[HSE06] interstitial O near the interface of SiO2 on Si3N4, 0.5 Å into the amorphous SiO2 from interface 2, bonded to 2 Si at charge +2, bonded to 2 Si at charge -2 (remark: one site in one model; includes a wider rearrangement of the stack; the defect moves or rebonds away from this site; not converged with the cell's size; this method missed its lab check): trap energy ET − EV for the +2/+1 transition, with respect to the a-Si3N4 valence band = 0.17 eV, (+2/+1) charge transition level below the CBM of amorphous Si3N4 = 4.28 eV, trap energy ET − EV for the +2/+1 transition, with respect to the a-SiO2 valence band = 2.50 eV, (+2/+1) charge transition level below the CBM of amorphous SiO2 = 4.97 eV